First-principles data

compound; space group; case; theory; remark; result
tetragonal ZrO₂ (P42/nmc); -; lattice-matched to the polar phase's (011) plane under -1% biaxial strain, in its own preferred orientation by energy; r2SCAN+rVV10; -; "average Z*_Born(Zr) 5.45 e; average Z*_Born(O) -2.72 e"
Mo; Im-3m; Nb_Mo; DFT-r2SCAN; -; "point-defect relaxation volume from a 216-site supercell calculation 2.1 Å³; shortest defect–Mo distance 2.75 Å; Q_Bader(Nb), defect atom 0.69 e"
the gas-phase reaction SnH2(py) → SnH2 + pyridine; -; py: pyridine; r2SCAN-D4//PBE0-D3(BJ); not checked against measurements; bond dissociation energy at 298 K (as an enthalpy) 100.2 kJ/mol
the gas-phase reaction Fe(C4H6)(CO)3 → Fe(C4H6)(CO)2 + CO; -; C4H6: butadiene; a collision-limit estimate on ωB97M(2)//PBE0-D3(BJ); "not checked against measurements; far from the other functionals; a ground state's spin is unsure"; "maximum possible log10 k∞ at 200 °C, k∞ in s⁻¹ -16.3; maximum possible log10 k∞ at 300 °C, k∞ in s⁻¹ -10.1; maximum possible log10 k∞ at 400 °C, k∞ in s⁻¹ -5.7"
diamond cubic Si; Fd-3m; Al_Si-Hᵢ associate, charge state 0; DFT-r2SCAN; "such values missed their lab check; one k-point can split like atoms by about 0.3 eV; the frozen core may make Si's shifts 10 to 20% too large"; "initial-state ΔBE(Si 2p) vs. defect-free crystal (single atom at r = 2.3 Å from defect center) 0.43 eV; initial-state ΔBE(Si 2p) vs. defect-free crystal (single atom at r = 2.5 Å from defect center) -0.47 eV; ΔEB(Si 2p) relative to the perfect crystal (initial state, mean of 2 atoms 2.8 Å from the defect centre) -0.47 eV; ΔEB(Si 2p) relative to the perfect crystal (initial state, mean of 2 atoms 3.6 Å from the defect centre) 0.05 eV; silicon 2p initial-state chemical shift in binding energy, referenced to the perfect lattice and averaged over the 2 atoms in the lower-valued of 2 distinct sets lying 3.7 Å from the centre of the defect -0.02 eV; initial-state ΔEB(Si 2p) w.r.t. perfect crystal (one atom at r = 3.7 Å from defect center, higher-valued of 2 site types at this r) 0.17 eV"
atomic O adsorbed on Al-terminated θ-CuAl2(001); -; -; rev-vdW-DF2; -; "net adsorbate charge (Bader partitioning of the electron density) -1.77 e; adsorption-induced work function shift Δφ for a surface area of 1.46 nm² per adsorbate -0.01 eV; maximum harmonic vibrational wavenumber of the adsorbate 463 1/cm"
gas-phase negative ion formation via e⁻ + MoCl₄I → MoCl₃I + Cl⁻; -; -; B2GP-PLYP-D3(BJ)//ωB97X-D3(BJ); not checked against measurements; minimum energy thermochemically required for the reaction at 0 K -1.40 eV
bare (100)-oriented TiN surface; -; ordered monolayer of the thiol C6H6S (R-SH → RS* + ½ H2, R = phenyl), coverage 4.48 molecules nm⁻², 2 per surface cell; r2SCAN+rVV10 on rev-vdW-DF2 geometries; "this kind of calculation missed its lab check; such changes were mostly too negative"; overlayer-induced change in work function ΔW 0.78 eV
zinc blende GaAs; -; Ruᵢ, lowest-energy configuration for each charge state; DFT-r2SCAN; -; "transition level ε(+2/+1) measured from the VBM 0.11 eV; pressure coefficient of ε(+2/+1) − EV 0 meV/GPa; d(EC − ET)/dp, +2/+1 level 110 meV/GPa"
amorphous In-Ga-Zn oxide (In:Ga:Zn = 2:2:1); -; O atom (bonded to 3 In and 1 Ga at 1.85 to 2.44 Å), defect-free, quenched sample 7; LAK on r2SCAN geometries; "such values missed their lab check; a learned potential made the glass"; ¹⁷O quadrupolar coupling constant C_Q 2.33 MHz
SiC; P63mc; B on C's site at the Si core of the basal 90° Shockley partial, 4H polytype, Burgers vector 1/3⟨1-100⟩, line along ⟨11-20⟩, glide plane (0001), core structure: glide set, with the single-period reconstruction, one defect per 12.3 Å of line; DFT-r2SCAN; this method missed its lab check in Si; "defect–dislocation interaction energy at defect charge q = -1, with attraction counted as positive 0.94 eV; defect–dislocation interaction energy at defect charge q = +1, with attraction counted as positive 2.97 eV; defect–dislocation interaction energy at defect charge q = 0, with attraction counted as positive 1.80 eV"
the reaction CH3CH* → CH3* + CH* on Si-terminated Mo5Si3(110); -; -; optB88-vdW//rev-vdW-DF2; not checked against measurements; ΔE_rxn (species adsorbed separately) -0.09 eV
aqueous reaction H2O + [B(OH)3(OSiH3)]⁻ → [B(OH)4]⁻ + SiH3(OH); -; undissociated solutes at 1 mol L⁻¹ in pure water, no explicit solvent molecules; r2SCAN-D4/SMD//B3LYP-D4; checked against only a few measurements; ΔrG(25 °C) 7.7 kJ/mol
reaction Ta(CH₃)₃Cl₂* + AlH(CH₃)₂* → Ta(CH₃)₃Cl* + AlH(CH₃)₂Cl* on the Al-terminated Al₃Ta(110) surface; -; -; r2SCAN+rVV10//rev-vdW-DF2; "this method puts whole depositions too far uphill; an adsorbed state has a lower form, perhaps behind a barrier"; ΔE_rxn (species adsorbed separately) -1.54 eV
low-density amorphous structure of InGaZnO₄ at 5.53 grams per cubic centimetre; -; "O atom (bonded to 1 In and 2 Ga; 2.74 Å from the defect) at an O vacancy (charge 0; the missing O was bonded to 2 In and 1 Ga; nearest metals Ga at 1.2 Å, In at 1.8 Å, In at 2.6 Å, Ga at 3.3 Å and Zn at 3.6 Å)"; DFT-r2SCAN; "not checked against measurements; a learned potential made the glass; with the core hole its sign may differ"; "initial-state ΔBE(O 1s) vs. the O mean in the defect-free film -0.49 eV; O 1s binding energy shift without final-state effects, relative to the same atom in the absence of the defect -0.17 eV"
OH-terminated amorphous SiO₂ (4.1 OH nm⁻²); -; "HfCl4 adsorbed on a full inhibitor layer of tris(dimethylamino)(methyl)silane (bound by SiMe(NMe2)3 + H* → SiC5H15N2* + C2H7N; 1.4 per nm²), less one molecule per cell,, 1.45 nm² surface unit cell, gas-phase pressure of 10 Pa"; transition-state theory on optB88-vdW//r2SCAN+rVV10; "not checked against measurements; one patch of a glass that a learned potential made; the slab has a lower form; with estimated vibrations"; log10(θ) at adsorption-desorption equilibrium for the intact molecule, 250 °C, reactions ignored -0.2